[GGA-PBEsol] PdRu₃Hf₈ (P4/mmm): density = 13.99 g cm⁻³, average distance from each atom to its closest neighbor = 2.796 Å, lattice parameter a = 3.228 Å, c = 20.93 Å, average nearest-neighbor distance at the 14-coordinate Hf site = 3.078 Å
[r²SCAN] MgLa₂BaS₅ (I4/mcm): average electron effective mass = 0.54 m_0
[GGA-PBEsol] ZrCr₄Se₈ (P3̄m1), under biaxial strain of +0.75% in the (0001) plane: calculated electronic band gap = 0.00 eV
[PBEsol+SOC] Ag4Fe2Sn2Se7S (Pm): electronic density of states near the Fermi level (within about 0.4 eV) = 0.391 states/eV per atom, maximum atom-resolved spin moment = 3.169 μ_B, maximum on-site orbital magnetic moment (absolute value) = 0.113 μ_B
[r²SCAN] NaLi3PtO4 (P1), Cm order with 38% unlike pairs: ΔE relative to the Cm ordered structure (58% unlike pairs) = 63.02 meV per atom
[WC] Au₂KCsCl₈ (C2), +1.5% shear, axes [010] and [001]: calculated direct gap E_g,dir = 1.909 eV
[HSE06] AuCr₂Se₄ (Fd3̄m): ΔH_f = -0.61 eV per atom
[revTPSS] RuLi₂Br₆ (R3̄): total magnetic moment per atom = 0.22 μ_B/atom